With GW (G0W0@LDA), we obtain for wurtzite AlN (space group P63mc) (+2% uniaxial strain along [0001], other dimensions held) a calculated lowest direct bandgap of 5.577 eV. In the lab, unstrained AlN (adamantine, P63mc) shows a band gap of 6.2 eV (300 K).
With PBE, we obtain for Ga2Al3Sb4As (space group R3m) a formation enthalpy of -0.2 eV atom⁻¹.
With RPBE+U, we obtain for half-Heusler DyPtBi a cell volume per atom of 27 Å³ per atom.
With revPBE, we obtain for HgZnC2O6 (space group R-3) an electron effective mass m* of 0.76 m0.
Calculations on Zr2Cd (space group I4/mmm) with PBE (remark: without LO-TO splitting) yield a top zone-centre optical mode of 176 cm^-1.
Calculations on åkermanite-type Ba2MnGe2O7 with PBE+U yield a formation enthalpy of -2.6 eV atom⁻¹.
With LDA, we obtain for Nb2CN (space group Imma) (remark: doubtful: it includes the strain energy of another functional's geometry) an energy relative to the P4/nmm ordering of -14.06 meV atom⁻¹.
With PBE, we obtain for Sc5N4P (space group C2/m) (under uniaxial strain of -1% in the [010] direction) an electronic density of states near the Fermi level (within about 0.2 eV) of 0.088 states/eV per atom, a strain energy of 1.199 meV atom⁻¹ and a uniaxial normal stress (compression negative) of -2.876 GPa.
With PBE+U, we obtain for a sheet of VSSe (+1% biaxial strain in its plane) a maximum spin magnetic moment on a single atom of 1.330 μ_B, a strain energy of 1.935 meV atom⁻¹ and a mean normal membrane stress (tension positive) of 0.959 N/m.
With SevenNet-l3i5+D3(BJ) (machine-learned potential), we obtain for Zn4GeSiO8 (space group I-4) an elastic constant C44 of 60.43 GPa, a polycrystalline Poisson's ratio ν (Hill average) of 0.357, a longitudinal sound velocity vl (polycrystalline) of 6.041 km s⁻¹, a vt (polycrystal) of 2.852 km s⁻¹ and a Debye temperature (elastic) of 417.9 K.
Calculations on BAlNP (space group R3m) with PBEsol yield a formation enthalpy of -0.8 eV atom⁻¹.
With PW91, we obtain for Sn4C3Ge (space group P3m1) (-1.5% isotropic strain within the (11-20) plane) a calculated E_gap of 0.0 eV.
With GW (G0W0@PBEsol), we obtain for LaYAl2O6 (space group R32) a calculated lowest direct bandgap of 6.954 eV.
With r2SCAN+D3(BJ), we obtain for ZrI4 (space group P2/c) a cell volume per atom of 41 Å³ per atom.
Calculations on CsKMnO3 (space group Cmcm) with r²SCAN yield a calculated Eg sampled on the k-grid (possibly larger than the full-zone gap, set to 0 when less than 0.1 eV) of 1.17 eV.
With LDA, we obtain for Co3NiSi4 (space group R3) (+2.4% strain along [0001], no Poisson relaxation) a ⟨dNN⟩ of 2.301 Å, a minimum distance from Ni to its nearest neighbors of 2.316 Å and a maximum first-shell bond length around nickel of 2.717 Å.